Calculated properties

| compound | space group | theory | remark | formation energy referenced to the Pm-3m phases of Au3Cu and Hg3Cu [meV/atom] |
|---|---|---|---|---|
| Hg2AuCu | #123 | RPA@r2SCAN | doubtful: the cell and its end members may not have kept one structure | -0.791 |